Ba1 Ir1 Rh1 Si2 [I-4m2, tetragonal] was studied in SG4, where its volume per atom equals 19.4 Å^3/atom.
Within DFT (r2SCAN), Zr2InB2 [Cmmm] is found to have a volume per atom of 15.4 Å^3/atom.
Within r2SCAN+SOC, Pt2Cu5Ni [I4/mmm] is found to have a volume per atom of 12.3 Å^3/atom.
Cs3 O2 S2 Ta1 [Imm2, orthorhombic] (under 1 GPa) was studied in PET-OMAD-S (machine-learned potential), where its volume per atom equals 30.8 Å^3/atom.
Within hybrid DFT (HSE06), Al2NP [P3m1] is found to have a volume per atom of 14.9 Å^3/atom.
Ba2OPo [P4/nmm] was studied in DFT (r2SCAN), where its volume per atom equals 33.4 Å^3/atom.
Within DFT (LDA), Mn2 Ta3 [R-3m, rhombohedral] is found to have a volume per atom of 14.4 Å^3/atom.
Within DFT (PBEsol), Ca4RuIr3Ga2Si2 [Fmm2] is found to have a volume per atom of 20.1 Å^3/atom.
SrSnV2O8 [P-3m1] (-4.5% biaxial strain in the (11-20) plane) was studied in DFT (r2SCAN), where its volume per atom equals 14.6 Å^3/atom.
Co1 Ga1 Ni2 [P4/mmm, tetragonal] was studied in hybrid DFT (HSE06) (remark: doubtful), where its volume per atom equals 11.7 Å^3/atom.
Ge1 Mg2 Si1 Sr2 [P4mm, tetragonal] was studied in TM, where its volume per atom equals 25.3 Å^3/atom.
Ca1 Ir2 O6 [P-31m, trigonal] was studied in MS-B86bl (remark: doubtful), where its volume per atom equals 13.4 Å^3/atom.